Calculated properties

crystal & space group & case & theory & remark & spin-up minus spin-down electron count in the atom's Voronoi cell [electrons] \\
\hline
hafnia & No. 29 & pair made of Si at the Hf position and an O monovacancy, charge +1, spin 1/2, on the O site with 4 Hf at a mean 2.18 Å, about C1 symmetry, nucleus: Hf with 6 O at 2.03 to 2.23 Å, 3.48 Å from the atom with the most spin & DD-PBE0 on HSE06 geometries & the electron may be partly the host's own & 0.204 \\